Q: What does r2SCAN molecular dynamics give for the recoil ejection of MoH from the surface of initially bare Mo(110), then modified (added H: 4.8 per nm²) (kick along the outward normal to the group MoH as a whole with ligands that it shared with its neighbours, which has 10 Mo-Mo, 1 Mo-H and 2 H-Mo bonds to the surface and whose Mo lies 1.10 Å below the highest atom, 0.84 nm² cell at 0 K, one trajectory after a recoil of 7.958 eV, the departing fragment being the kicked atoms with any ligands that hung on them, less any that have broken away)?
A: The rise of the departing fragment at 150.39 fs is 3.52 Å and the rise of the departing fragment at 198.79 fs is 4.00 Å.

Q: What does r2SCAN molecular dynamics give for the recoil ejection of GaF from the surface of rearranged form of amorphous InGaZnO4 with OH, then modified (OH replaced by F: 6.9 per nm²) (kick along the outward normal to the group GaF as a whole with ligands that it shared with its neighbours, which has 3 Ga-O, 1 Ga-F and 1 F-In bonds to the surface and whose Ga lies 1.70 Å below the highest atom, 1.16 nm² cell at 0 K, one trajectory after a recoil of 14.17 eV, the departing fragment being the kicked atoms with any ligands that hung on them, less any that have broken away) (remark: a learned potential made the glass)?
A: The rise of the departing fragment at 96.14 fs is 3.53 Å, the rise of the departing fragment at 120.14 fs is 4.05 Å, the rise of the departing fragment at 146.6 fs is 4.51 Å, the rise of the departing fragment at 180.91 fs is 5.03 Å, the rise of the departing fragment at 218.61 fs is 5.52 Å and the rise of the departing fragment at 260.04 fs is 6.01 Å.

Task: estimate the r2SCAN molecular dynamics result for the recoil ejection of HfCl from the surface of chlorine-modified monoclinic HfO₂(1̄11) (formerly bare, O substituted by 2 Cl, 3.1 per nm²) (outward-normal kick to the whole HfCl group incl. shared ligands, 4 Hf-O, 1 Hf-Cl and 1 Cl-Hf bonds to the surface, Hf 2.33 Å below the highest atom, 1.31 nm² cell, 0 K, one trajectory, 25.31 eV recoil, departing fragment = kicked atoms plus ligands that stayed on them, minus any that broke away).
Answer: rise of the departing fragment at 338.8 fs 6.52 Å